DFT results

CsAgF2 [R-3m], keeping the RbAgF2 lattice
functional: DFT-HSE06
calculated lowest direct bandgap: 5.632 eV

B2PAs [I-42d], uniaxially strained by -4.5% along [110]
functional: rev-vdW-DF2
calculated lowest direct bandgap: 0.946 eV

InAl3P2As2 [R3m], at 2 GPa
functional: AM05
calculated lowest direct bandgap: 1.783 eV

Ga4N2PAs [I-4]
functional: DFT (LDA)
calculated lowest direct bandgap: 1.007 eV

auric bromide (AuBr3) [P-1], P = 1.5 GPa
functional: rVV10
calculated lowest direct bandgap: 0.628 eV

GeBiTe3 [R-3], on the lattice of GeSbTe3
functional: HSE06+D3(BJ)
calculated lowest direct bandgap: 0.644 eV

NbRuP [F-43m]
functional: revPBE0
calculated lowest direct bandgap: 3.141 eV

cesium bromodichloride (CsBrCl2) [R-3m]
functional: DFT-HSE06
calculated lowest direct bandgap: 4.073 eV
directional harmonic mean hole mass ⟨1/m_h*⟩⁻¹: 2.712 m0
G_H: 4.44 GPa
Hill Young's modulus E_H: 11.50 GPa
elastic constant C11: 15.16 GPa
elastic constant C12: 7.14 GPa

NaInZrSe3 [P2_1/m]
functional: DFT-HSE06
calculated lowest direct bandgap: 1.111 eV

Sc3AlN4 [C2/m], biaxial ε_∥ = -0.75%, (001) plane
functional: AM05
calculated lowest direct bandgap: 1.310 eV

silicon(IV) sulfide (SiS2) [P4_2/nmc]
functional: HSE06+D3(BJ)
calculated lowest direct bandgap: 3.002 eV

ruthenium tetraoxide (RuO4) [I-42m]
functional: HSE06+D3
calculated lowest direct bandgap: 4.012 eV